When a single Zr adatom at an A step (with a square microfacet) of Cu(111) is calculated with transition-state theory on r2SCAN+rVV10 (remark: this method missed its lab check on barriers; the adatom is metastable, as it's lower once it enters or rearranges the surface; only a scale, as the barrier is under 3 kT), the single-path rate of terrace migration by hopping at 25 °C is 1.7e+11 s⁻¹, the single-path rate of terrace migration by hopping at 100 °C is 2.7e+11 s⁻¹, the single-path rate of terrace migration by hopping at 250 °C is 4.6e+11 s⁻¹ and the single-path rate of terrace migration by hopping at 400 °C is 6.1e+11 s⁻¹.
When a single Zr adatom at a densely packed step edge of Rh(100) is calculated with transition-state theory on r2SCAN+rVV10 with PBEsol's prefactor (remark: this method missed its lab check on barriers; the program warned about an electronic state; the slab's magnetism may be an artefact), the single-path rate of terrace migration by hopping at 25 °C is 0.081 s⁻¹, the single-path rate of terrace migration by hopping at 100 °C is 40 s⁻¹, the single-path rate of terrace migration by hopping at 250 °C is 48000 s⁻¹ and the single-path rate of terrace migration by hopping at 400 °C is 2.4e+06 s⁻¹.